Simulation summary

| Crystal | Case | Functional | Remark | ΔE_ads, reactive, from the gas phase (exothermic < 0) [eV] |
|---|---|---|---|---|
| GaEt3 adsorbed on bare NiSi(010), in the setting Pnma, whose b is the shortest axis | coverage 0.89 per nm², reacted: split into GaC2H5 (on Ni) and 2 × C2H5 (on Si), 2 Ga-C bonds opened | r²SCAN+rVV10 | not checked against measurements; the thin slab distorts; the surface is metastable, as it has a lower form; other products may be lower | -3.49 |
| NF₃ on the Si(100)-(2×1):Cl surface, one Cl on every dimer atom | coverage 0.85 per nm², reacted: split into N (on Si) and 3 × F (on Si), 3 F-N bonds opened | ωB97M-V//r²SCAN+rVV10 | not checked against measurements; other products may be lower | -9.94 |
| HfCp(NMe2)3 adsorbed on Ge(100)-(2×1), with one Cl on each dimer atom | coverage 0.78 per nm², reacted: split into HfC9H17N2Cl (with Cl from the surface, unbound) and C2H6N (on Ge), 1 Hf-N bond opened | r²SCAN+rVV10 | not checked against measurements; other products may be lower | -1.46 |
| BCl₃ on Mo(110) precovered with 0.5 ML O in threefold hollow sites, (2×1) cell | coverage 0.89 per nm², reacted: split into BCl2 (on Mo and O) and Cl (on Mo), 1 B-Cl bond opened | vdW-DF2 | not checked against measurements; other products may be lower | -1.67 |
| trisilylamine adsorbed on fluorinated monoclinic HfO2(001), with 7.6 bridging F per nm² | coverage 0.95 per nm², reacted: split into Si2NH6 (on Hf) and SiH3 (on O), 1 Si-N bond opened | HSE06-D3//r²SCAN+rVV10 | not checked against measurements; one of several forms of this termination; the surface is metastable, as it has a lower form; other products may be lower | -1.41 |
| atomic O adsorbed on α-cristobalite SiO2(101) with 4.9 Cl per nm² | coverage 0.61 per nm², reacted: OCl (with Cl from the surface, on Si) | r²SCAN+rVV10 | not checked against measurements; other products may be lower | -2.68 |
| HCl adsorbed on Ru(0001)-(2×2)-O with 0.25 ML O in hcp hollows | coverage 0.99 per nm², reacted: split into Cl (on Ru) and H (on Ru), 1 Cl-H bond opened | vdW-DF2 | not checked against measurements; other products may be lower | -0.95 |
| ClF₃ adsorbed on chlorinated rutile TiO₂(110) with 2.6 terminal and 2.6 bridging Cl per nm² | coverage 0.87 per nm², reacted: split into F2Cl (on Cl) and F (on Ti), 1 Cl-F bond opened | RPBE-D3//r²SCAN+rVV10 | not checked against measurements; depends on the slab's thickness; other products may be lower | -1.15 |